Computed values

Q: What does LDA give for Ru substituting for Pb in rock-salt PbSe in Fm-3m (1 in 16) (remark: doubtful: it includes the strain energy of another functional's geometry)?
A: The substitution energy is 3.4 eV.